{"compound": "Ba2ZnAl7", "space_group": "P-4m2", "method": "LDA", "density of states within about 0.4 eV of the Fermi level [states/eV per atom]": 0.312}
{"compound": "Ni7Co2Fe3", "space_group": "Amm2, #38", "system": "neutral C in an interstitial position (C_i), 24-atom host supercell", "method": "HSE06", "density of states within about 0.4 eV of the Fermi level [states/eV per atom]": 0.224, "spin polarisation near the Fermi level [%]": -11.39, "net spin moment of the cell [μB]": 35.98, "largest spin moment on one atom [μB]": 3.435}
{"compound": "Sc5O2", "space_group": "C2/c, #15", "system": "C replacing O (CO), 12.5% C doping", "method": "r2SCAN", "density of states within about 0.4 eV of the Fermi level [states/eV per atom]": 1.000}
{"compound": "Zn3Mg4", "space_group": "R-3, #148", "system": "neutral B in an interstitial position (B_i), 28-atom host supercell", "method": "HSE06", "density of states within about 0.4 eV of the Fermi level [states/eV per atom]": 0.274}
{"compound": "Ta2GaC MAX phase", "space_group": "P63/mmc", "system": "In substituting for Ga, 1 in 8", "method": "r2SCAN", "density of states within about 0.4 eV of the Fermi level [states/eV per atom]": 0.342}
{"compound": "MoSi2C3", "space_group": "P63mc", "system": "neutral C-on-Si antisite (site 1 of 2), 48-atom cell", "method": "HSE06", "density of states within about 0.4 eV of the Fermi level [states/eV per atom]": 0.209}
{"compound": "BaCaAu2", "space_group": "P4/mmm", "system": "Sr substituting for Ba, 1 in 8", "method": "r2SCAN", "density of states within about 0.4 eV of the Fermi level [states/eV per atom]": 0.635}
{"compound": "Ba3Ga2Si2", "space_group": "Immm", "method": "PBEsol", "density of states within about 0.4 eV of the Fermi level [states/eV per atom]": 0.509}
{"compound": "Sn6Cu3AuCo2", "space_group": "P312, #149", "method": "HSE06", "density of states within about 0.4 eV of the Fermi level [states/eV per atom]": 0.311}
{"compound": "TiNb2HfO8", "space_group": "C2, #5", "system": "neutral O vacancy (VO) (next to 1 Hf and 2 Nb), 36-atom host supercell", "method": "PBEsol", "density of states within about 0.4 eV of the Fermi level [states/eV per atom]": 0.548, "spin polarisation near the Fermi level [%]": 32.87, "net spin moment of the cell [μB]": 2.594, "largest spin moment on one atom [μB]": 0.409}
{"compound": "La3Cu", "space_group": "Pnma", "method": "r²SCAN+SOC", "density of states within about 0.4 eV of the Fermi level [states/eV per atom]": 1.175}
{"compound": "CdNi4Yb", "space_group": "F-43m, #216", "method": "OFR2", "remark": "4f moments left out", "density of states within about 0.4 eV of the Fermi level [states/eV per atom]": 1.051, "largest spin moment on one atom [μB]": 0.182}
{"compound": "Ni2TiTe3", "space_group": "P21/m, #11", "system": "Hf replacing Ti (HfTi), 1/4 substitution", "method": "r²SCAN+rVV10", "density of states within about 0.4 eV of the Fermi level [states/eV per atom]": 0.761}
{"compound": "Mn3Ti3SiAs2", "space_group": "P-62m, #189", "system": "Sb replacing As (SbAs), 1/6 substitution", "method": "PBEsol", "remark": "doubtful: the cells may be in different spin or electronic states, so their differences needn't come from the stated change", "density of states within about 0.4 eV of the Fermi level [states/eV per atom]": 0.663, "spin polarisation near the Fermi level [%]": -0.73, "net spin moment of the cell [μB]": 2.742, "largest spin moment on one atom [μB]": 0.549}
{"compound": "GaHf4AsN2", "space_group": "P-6m2, #187", "system": "neutral native Hf interstitial (Hf_i), 32-atom host supercell", "method": "r2SCAN", "remark": "doubtful", "density of states within about 0.4 eV of the Fermi level [states/eV per atom]": 0.332}
{"compound": "GaIn5P2Sb4", "space_group": "P1, #1", "method": "HSE03", "density of states within about 0.4 eV of the Fermi level [states/eV per atom]": 0.041}
{"compound": "YHf2Rh3", "space_group": "P4/mmm", "system": "neutral Y vacancy, 24-atom cell", "method": "PBEsol", "density of states within about 0.4 eV of the Fermi level [states/eV per atom]": 0.638}
{"compound": "V2Mo2S5Te3", "space_group": "Cm, #8", "method": "r²SCAN+D3(BJ)", "density of states within about 0.4 eV of the Fermi level [states/eV per atom]": 0.486}
{"compound": "ZrScBa2O6", "space_group": "Fm-3m, #225", "method": "PBEsol", "density of states within about 0.4 eV of the Fermi level [states/eV per atom]": 0.729}
{"compound": "RbAmCO5", "space_group": "P63/mmc", "system": "Zr substituting for Am, 16.7% Zr", "method": "EV93", "remark": "doubtful", "density of states within about 0.4 eV of the Fermi level [states/eV per atom]": 0.379, "spin polarisation near the Fermi level [%]": 84.41}
{"compound": "In3Ag2RhLa3", "space_group": "P31m, #157", "method": "optB88-vdW", "density of states within about 0.4 eV of the Fermi level [states/eV per atom]": 0.911}
{"compound": "Zr5C2N3", "space_group": "I4/mmm, #139", "system": "neutral N vacancy (VN) (site 2 of 2), 50-atom host supercell", "method": "PBEsol", "density of states within about 0.4 eV of the Fermi level [states/eV per atom]": 0.283}
{"compound": "Sn2TaHf2Se10", "space_group": "C2/m, #12", "system": "neutral Se vacancy (VSe) (next to 2 Hf and 1 Sn), 45-atom host supercell", "method": "r²SCAN+D3(BJ)", "remark": "doubtful: the cells may differ in a second way, such as a distortion that only some of them made, so their differences needn't come from the stated change", "density of states within about 0.4 eV of the Fermi level [states/eV per atom]": 0.208}
{"compound": "RhCrHf2", "space_group": "P4/mmm, #123", "system": "neutral Cr vacancy (VCr), 32-atom host supercell", "method": "r²SCAN+rVV10", "density of states within about 0.4 eV of the Fermi level [states/eV per atom]": 0.607, "spin polarisation near the Fermi level [%]": -48.10, "net spin moment of the cell [μB]": 7.936, "largest spin moment on one atom [μB]": 2.584}
{"compound": "Sc2Ti2BiSb", "space_group": "I4mm", "system": "neutral Sc-on-Bi antisite, 30-atom cell", "method": "PBEsol", "density of states within about 0.4 eV of the Fermi level [states/eV per atom]": 1.129}
{"compound": "ordered Hf0.5Ti0.5N", "space_group": "R-3m, #166", "method": "OFR2", "density of states within about 0.4 eV of the Fermi level [states/eV per atom]": 0.401}
{"compound": "Al4Ni2IrRu", "space_group": "R-3m, #166", "system": "In replacing Ir (InIr), 1/4 substitution", "method": "r²SCAN-L", "density of states within about 0.4 eV of the Fermi level [states/eV per atom]": 0.476}
{"compound": "Pd2Ge", "space_group": "P31m, #157", "system": "Sb replacing Ge (SbGe) (site 2 of 2), 1/9 substitution", "method": "HSE06", "density of states within about 0.4 eV of the Fermi level [states/eV per atom]": 0.156}
{"compound": "Co3RuTa2", "space_group": "P63/mmc, #194", "method": "optPBE-vdW", "density of states within about 0.4 eV of the Fermi level [states/eV per atom]": 1.207, "spin polarisation near the Fermi level [%]": -4.09, "largest spin moment on one atom [μB]": 0.255}
{"compound": "ordered Hf0.5Ti0.5Si2", "space_group": "Pmma, #51", "system": "neutral H in an interstitial position (H_i), 48-atom host supercell", "method": "OFR2", "density of states within about 0.4 eV of the Fermi level [states/eV per atom]": 0.302}
{"compound": "NbCo4Ni", "space_group": "F-43m", "system": "Ta substituting for Nb, 1 in 4", "method": "AM05", "density of states within about 0.4 eV of the Fermi level [states/eV per atom]": 1.486, "spin polarisation near the Fermi level [%]": -56.48, "net spin moment of the cell [μB]": 17.47, "largest spin moment on one atom [μB]": 1.128}
{"compound": "Ta2MoSe4Te2", "space_group": "P3m1", "system": "neutral Se vacancy (site 1 of 4), 36-atom cell", "method": "rVV10", "remark": "doubtful: the cells may differ in a second way, such as a distortion that only some of them made, so their differences needn't come from the stated change", "density of states within about 0.4 eV of the Fermi level [states/eV per atom]": 0.479}